DFT results

With DFT (r2SCAN), we obtain for Sc4AlC2Bi (space group P-6m2, No. 187) a (ρλ)_max (worst transport axis) of 341 ×10⁻¹⁶ Ω m².

With DFT (r2SCAN), we obtain for Ba2Mg3In4Ga (space group P-4m2) a (ρλ)_max (worst transport axis) of 52.8 ×10⁻¹⁶ Ω m².

Calculations on PtZrSc2O (space group P4/mmm, No. 123) with DFT (r2SCAN) yield a (ρλ)_max (worst transport axis) of 16.1 ×10⁻¹⁶ Ω m².

With DFT (r2SCAN), we obtain for Ba9In4N (space group I4/m) a (ρλ)_max (worst transport axis) of 62.9 ×10⁻¹⁶ Ω m².

Calculations on Ta3S2 (space group I4/mmm, No. 139) with r²SCAN+rVV10 yield a (ρλ)_max (worst transport axis) of 72.6 ×10⁻¹⁶ Ω m².

Calculations on Ti2PtCu (space group P4/mmm) with DFT (r2SCAN) yield a (ρλ)_max (worst transport axis) of 8.90 ×10⁻¹⁶ Ω m².

Calculations on PtPdMo (space group Pmmm, No. 47) with DFT (r2SCAN) yield a (ρλ)_max (worst transport axis) of 17.8 ×10⁻¹⁶ Ω m².

With DFT (r2SCAN), we obtain for Sn3AuCa2 (space group Fmmm, No. 69) a (ρλ)_max (worst transport axis) of 70.5 ×10⁻¹⁶ Ω m².

With DFT (r2SCAN), we obtain for Cu2PdRhSc4 (space group R-3m, No. 166) a (ρλ)_max (worst transport axis) of 11.0 ×10⁻¹⁶ Ω m².

With DFT (r2SCAN), we obtain for RuTiZr (space group P4/nmm, No. 129) a (ρλ)_max (worst transport axis) of 25.1 ×10⁻¹⁶ Ω m².

With DFT (r2SCAN), we obtain for FeZr2Ge2 (space group C2/m, No. 12) a (ρλ)_max (worst transport axis) of 40.1 ×10⁻¹⁶ Ω m².

Calculations on InZn3Sc2 (space group Fmmm, No. 69) with DFT (r2SCAN) yield a (ρλ)_max (worst transport axis) of 19.3 ×10⁻¹⁶ Ω m² and a transport spin polarization Pt of -8 %.

Calculations on ordered Sr0.5Ca0.5Bi2 (space group Pm, No. 6) with r²SCAN+rVV10 yield a (ρλ)_max (worst transport axis) of 103 ×10⁻¹⁶ Ω m².

With DFT (r2SCAN), we obtain for Re2Ce2Si2C (space group C2/m, No. 12) a (ρλ)_max (worst transport axis) of 61.3 ×10⁻¹⁶ Ω m².

Calculations on MgSc2 (space group I4/mmm, No. 139) with DFT (r2SCAN) yield a (ρλ)_max (worst transport axis) of 28.3 ×10⁻¹⁶ Ω m² and a transport spin polarization Pt of -25 %.

With r²SCAN+rVV10, we obtain for Y8CP3Te4 (space group R-3m, No. 166) a (ρλ)_max (worst transport axis) of 53.2 ×10⁻¹⁶ Ω m².